DFT results

Calculations on NH adsorbed on a bare TiN(100) slab (undissociated, 0.86 molecules/nm²) with vdW-DF2 (remark: a bond of the surface opens) yield a shortest N-Ti bond length between adsorbate and surface of 1.73 Å.